Simulation summary

formula; system; method; remark; equilibrium charge state for E_F = E_VBM of 4H-SiC [e]; thermodynamically stable charge state with the Fermi level at the 4H-SiC CBM [e]
O_i near the SiO₂/4H-SiC(11-20) interface; 1.7 Å into the 4H-SiC from interface 2, bonded to 3 Si at charge +2, bonded to 1 C + 1 Si at charge -2; HSE06; "one site in one model; shallow levels aren't counted; includes a wider rearrangement of the stack; the defect moves or rebonds away from this site"; 2; -2